Ba10Bi4O3 in I4/mmm was studied in r2SCAN+rVV10, where its V/N equals 33.9 A^3/atom.

Within DFT-r2SCAN, titanium iron phosphide (TiFeP) in #189 is found to have a V/N of 12.5 A^3/atom.